When a F vacancy in rhombohedral ZnSnF6 (space group R-3, No. 148) (optimal growth conditions for forming the defect) is calculated with r2SCAN with HSE06 band edges, the E_form (E_F at midgap) is 0.19 eV.
When Li substituting for Be in monoclinic MgBe2S3 (space group Cc, No. 9) (at (0.5, 0.24, 0.99) on Wyckoff site 4a, growth optimized to form this defect) is calculated with r2SCAN with HSE06 band edges (remark: further charges may be stable), the E_form (E_F at midgap) is -0.01 eV.
We ran r2SCAN with HSE06 band edges on a Zn-on-Sn antisite in wurtz-kesterite Li2ZnSnSe4 (optimal growth conditions for forming the defect) (remark: further charges may be stable) and found that its E_form (E_F at midgap) is 1.30 eV.
When a Zn-on-N antisite in orthorhombic Zn2TaN3 (space group Cmc2_1, No. 36) (Wyckoff 4a, (x, y, z) = (0, 0.35, 0.86), μ_i fixed by the compound's decomposition products) is calculated with r2SCAN with HSE06 band edges (remark: further charges may be stable), the E_form (E_F at midgap) is 5.04 eV.
We ran r2SCAN with HSE06 band edges on S substituting for P in pyrite-type PtP2 (space group Pa-3, No. 205) (optimal growth conditions for forming the defect) (remark: further charges may be stable) and found that its E_form (E_F at midgap) is 0.30 eV.
We ran r2SCAN with HSE06 band edges on interstitial H in MgCuP (space group Pnma) (in the growth that favours it most) and found that its E_form (E_F at midgap) is 1.95 eV.
When an interstitial Cu atom in orthorhombic SnO (space group Pmn2_1, No. 31) (optimal growth conditions for forming the defect) is calculated with r2SCAN+rVV10 with HSE06 band edges, the E_form (E_F at midgap) is 0.90 eV.
We ran r2SCAN with HSE06 band edges on an interstitial Ta atom in diamond cubic Si (space group Fd-3m, No. 227) (optimal growth conditions for forming the defect) and found that its E_form (E_F at midgap) is 4.28 eV.
We ran r2SCAN with HSE06 band edges on a F vacancy in burpalite (Na2CaZrSi2O7F2) (at (0.13, 0.61, 0.52), Wyckoff 4e, for the growth condition that minimizes the defect's E_f) (remark: further charges may be stable) and found that its E_form (E_F at midgap) is -0.30 eV.
When Sb on Sn's site in Cu6SnWS8 (space group F-43m) (in the growth that favours it most) is calculated with r2SCAN with HSE06 band edges, the E_form (E_F at midgap) is 0.18 eV.
When Al vacancy in Ca5Al2Sb6 (space group Pbam) (in the growth that favours it most) is calculated with r2SCAN+rVV10 with HSE06 band edges, the E_form (E_F at midgap) is 0.82 eV.
We ran r2SCAN with HSE06 band edges on a P vacancy in skutterudite CoP3 (optimal growth conditions for forming the defect) (remark: further charges may be stable) and found that its E_form (E_F at midgap) is 2.56 eV.